Computed values

rhombohedral B<sub>2</sub>PSb (R3m), +1.5% uniaxial strain along [0001] by PBE0@PBE -> calculated smallest direct gap 3.001 eV
rock-salt BaS (Fm-3m) by GW (G0W0@PBEsol) -> calculated smallest direct gap 3.622 eV; vs measured: smallest direct gap = 3.94 eV (NaCl structure, 2 K, at X)
tetragonal CdGa<sub>2</sub>Se<sub>4</sub> (I-4), on the lattice of CdGa2S4 by LDA -> calculated smallest direct gap 1.373 eV; vs measured: unstrained CdGa2Se4 (I-4): smallest direct gap = 2.43 eV (direct, optical absorption)
trigonal ScLiS<sub>2</sub> (P3m1) by PBE0 -> calculated smallest direct gap 4.504 eV